We ran LDA on Au₂IrZn₅(100) surface (I4/mmm) (film thickness 8.0 Å) (remark: doubtful: it includes the strain energy of another functional's geometry) and found that its surface energy is 1.97 J/m².
We ran HSE06 on the (110) surface of NiAl4 (I4/mmm) (3.9 Å film) (remark: doubtful: it includes the strain energy of another functional's geometry) and found that its surface energy is 1.41 J/m².